Computed values

Formula, Case, Functional, Remark, Result
"hydroxylated α-Al2O3(0001), with 15.3 bridging OH per nm²", "F atom (bonded to W; accepting an H bond from O; one of 5 alike) of intact adsorbed WF6, coverage 0.73 per nm²", r2SCAN ΔSCF on r2SCAN+rVV10 geometries, not checked against measurements; a bond of the surface opens, initial-state F 1s chemical shift referenced to W-bonded F in the free WF6 molecule -2.97 eV
m-hafnium oxide, "fluorine replacing oxygen, charge -1, on the O site with 3 Hf at 2.04 to 2.14 Å, atom: F with 3 Hf at 2.16 to 2.26 Å and 6 O at 2.48 to 2.78 Å, part of the defect", r2SCAN ΔSCF, "such values missed their lab check, which had only other elements", initial-state F 1s binding-energy shift with respect to the F_O defect with charge +1 -0.60 eV